Fe₂Se₃O₉ (space group P6₃/m), +3% axial strain along [0001] at fixed cross-section
functional: DFT-r2SCAN
remark: not the ground state
electron effective mass: 1.91 m_e